Calculated properties

## Ag<sub>2</sub>CdSiSe<sub>2</sub>S<sub>2</sub> (Pc)
LAK results
remark: doubtful: it includes the strain energy of another functional's geometry
mixing enthalpy with respect to Pmn21 Ag<sub>2</sub>CdSiS<sub>4</sub> and Pmn21 Ag<sub>2</sub>CdSiSe<sub>4</sub>: 1.404 meV per atom